Computed values

Bi2B9SeS8 (space group P-3m1, No. 164) by r2SCAN+rVV10 -> ΔEf -0.38 eV/atom
CsK2P (space group Fm-3m), (331) surface by r²SCAN (remark: perhaps lowered by a distortion) -> specific surface energy 0.23 J/m2
PdZrF8 (space group Cccm) by r2SCAN+rVV10 -> ΔEf -2.65 eV/atom
BaSbS2F (space group Pnma, No. 62) by HSE06+D3 -> calculated energy band gap 0.94 eV
VGaSi2 (space group P42/mnm, No. 136) by r²SCAN -> calculated energy band gap 0.00 eV
FeRhO3 (space group Pna21) by r2SCAN+U -> stabilization energy of the most stable spin configuration found, collinear or not, relative to the trial's own configuration 0.0 meV per magnetic atom, non-collinear energy gain ΔE at fixed cell and atomic positions 0.0 meV per magnetic atom, E(lowest collinear) − E(noncollinear) 0.0 meV per magnetic atom, E(lowest coplanar or collinear) − E(noncoplanar) 0.0 meV per magnetic atom, energy of the FM state above the lowest magnetic order (collinear or noncollinear) 115 meV per magnetic atom, magnetization allowing for noncollinear spins 0.00 T
CuF3 (copper(III) fluoride) (space group R-3c, No. 167), bands: r2scan, kelvin: 600 by r2SCAN+DMFT on the frontier bands at 600 K, paramagnetic -> paramagnetic gap from DMFT on the frontier bands 2.9 eV, long-lived local moment along one axis from paramagnetic DMFT on the frontier bands 2 Bohr magnetons
LaMoN3 (space group Pna21, No. 33) by r2SCANh -> cell volume per atom 13.0 Å3/atom